Calculated properties

## Rh$_2$SrAs$_2$ in I4/mmm, tetragonal, relaxed using the r2SCAN functional
r2SCAN + spin-orbit coupling + Boltzmann transport with a constant mean free path results
remark: not checked against measurements
orbital contribution to the transverse MR ratio (3-axis avg., B·λ = 100 T·nm): 0.74 %
orbital contribution to the transverse MR ratio (3-axis avg., B·λ = 1000 T·nm): 31 %
three-axis-averaged longitudinal orbital magnetoresistance at Bλ = 100 T·nm: 0.25 %
three-axis-averaged longitudinal orbital magnetoresistance at Bλ = 1000 T·nm: 9.5 %

## gas-phase EI fragmentation HOI + e⁻ → [IO]⁺ + H + 2e⁻
CCSD(T)//ωB97X-D3(BJ) results
remark: not checked against measurements
thermodynamic threshold (T = 0 K): 13.81 eV

## electron-attachment-induced cleavage of vapor-phase CH$_2$FBr into neutral CHFBr and the atomic hydrogen anion
ωB97M-V//ωB97X-D3(BJ) results
remark: not checked against measurements
thermodynamic threshold (T = 0 K): 3.45 eV

## the aqueous reaction Si(CH3)3(OSi(OH)3) + H2O → Si(OH)(CH3)3 + Si(OH)4, undissociated molecules at 1 mol/L in pure water, no explicit solvent
LC-ωPBE-D3(BJ)/SMD//B3LYP-D4 results
remark: checked against only a few measurements
ΔG$_{rxn}$ at 25 °C: 8.5 kJ mol⁻¹

## α-quartz silica, pair made of Si-site P and an O vacancy, spin magnetic moments of 1 and 0 μB in charge states 0 and -1, respectively, metastable in charge state -1
HISS results
remark: this method missed its lab check
(−1/0) thermodynamic transition level above the valence band edge: 7.02 eV
(−1/0) thermodynamic transition level below the conduction band edge: 1.95 eV

## anatase TiO2 with 1 Zr for Ti in 8 formula units, (101) film at -2% biaxial strain, space group Cm, the ideal anatase cell's axes, single domain at 0 K and fixed strain
DFT-PBEsol results
remark: the same calculation in r2SCAN+rVV10 missed its lab check; the cell is polar, so this may be a frozen ferroelectric's response; r2SCAN+rVV10 missed a lab check of how strain shifts anatase's soft mode
change in out-of-plane polarization from 0 to 1 MV/cm, for the softer sign of the field: 8.55 μC cm⁻²
stored energy density at an out-of-plane field of 1 MV/cm in the softer direction: 4.73 J/cm³

## single Cu atom on freestanding pristine monolayer 1T-TiS$_2$, adsorbed state, relaxed
r2SCAN+rVV10 results
remark: this method missed its lab check
magnitude of z relative to the sheet midplane: 1.95 Å

## reaction N$_2$H$_4$* + O* → NH$_2$NH* + OH* on the Mo(111) surface
rev-vdW-DF2 results
remark: this method missed its lab check
activation energy E$_a$ (reference: reactants adsorbed separately): 0.10 eV

## gaseous RuFCl2⁺, triplet, cation of: dichlorofluororuthenium
B2GP-PLYP-D3(BJ)//ωB97X-D3(BJ) results
remark: the singlet is spin-contaminated, so the true gap is probably about twice this; a ground state's spin is unsure
ΔE$_{elec}$(singlet − triplet): 0.36 eV

## monoclinic HfO$_2$(-111) fluorinated to 18.3 F atoms/nm², O atom (bonded to Ru; one of 3 alike) of intact adsorbed RuO4, adsorption density 0.76 nm⁻²
r2SCAN ΔSCF on r2SCAN+rVV10 geometries results
remark: its lab check passed, but had no case like this; the surface is metastable, as it has a lower form; a bond of the surface opens; less sure, as electrons probably drifted into a level that the hole pulls down
O 1s XPS binding energy referred to the vacuum level of the surface before adsorption and calibrated to a single measured peak: 539.04 eV
O 1s CLS relative to the substrate component: 1.20 eV
final-state contribution to the O 1s core-level shift relative to the substrate peak: -0.57 eV

## hydroxylated α-Al2O3(0001), with 15.3 bridging OH per nm², band of the bend of OH bonded to two Al and Hf (the 3rd highest in wavenumber of 3 such; one mode per cell) at the reacting site after the step O-H* + O-HfCl3* → (O)2HfCl2* + HCl (earlier: HfCl4 binds at O-H and loses Cl as HCl), 1.4 nm² cell
DFT-PBEsol results
remark: not checked against measurements; the product may have lower forms
infrared intensity per cell for polarization perpendicular to the surface: 1.5 km/mol

## O interstitial in amorphous In-Ga-Zn-O (In:Ga:Zn = 3:1:1), peroxide-type site, coordination in charge state 0: O_a (Ga 1.89 Å, In 2.23 Å), O_b (Zn 2.03 Å, In 2.24 Å)
DFT (r2SCAN) results
remark: a learned potential made the glass; not checked against measurements, and a related check on crystals missed; the RPA puts such levels lower in energy; one site in one model
(−2/0) thermodynamic transition level below the conduction band edge: 0.40 eV

## prereaction complex for the ligand exchange Rh(CH$_2$CHCH$_2$)(CO)$_2$(g) + BH$_3$(g) → RhH(CO)$_2$(g) + BH$_2$CH$_2$CHCH$_2$(g), multiplicity = 1
ωB97M-V//ωB97X-D3(BJ) results
remark: not checked against measurements
H − H(separated reactants) at 298 K: -46.1 kJ mol⁻¹

## wurtzite GaN doped with 16.7% Er on the cation sites, cell and ions relaxed to zero stress, single Ga$_{40}$Er$_8$N$_{48}$ SQS cell
DFT-PBEsol results
remark: the same calculation in r2SCAN+rVV10 missed its lab check
ε∞ (E ⊥ c): 6.22
ε$_∞$,∥: 6.37

## reaction Ru(CH3NC(CH3)NCH2)(Me-amd)(CO)2* → Ru(Me-amd)(CO)2* + CH3NC(CH3)NCH2* on Ru/Si-terminated CsCl-type RuSi(110), Me-amd: N,N'-dimethylacetamidinate
optB88-vdW//rev-vdW-DF2 results
remark: the same calculation in rev-vdW-DF2 missed its lab check
E$_a$ from the adsorbed reactant: 0.96 eV

## polar orthorhombic (Pca21) HfO2 with Sc on 12.5% of the cation sites and Ta on 12.5% of the cation sites, stress-free, one quasi-random Hf24Sc4Ta4O64 cell, uniform polarization reversal with oxygen crossing the cation planes, through Pbcm
DFT (r2SCAN) results
remark: the same calculation in r2SCAN+rVV10 missed its lab check; real films switch at far lower fields
homogeneous-switching coercive field from the path's steepest slope, forward: 19.6 MV/cm
backward-switching intrinsic E$_c$, from the steepest gradient of the energy–polarization path: 18.5 MV/cm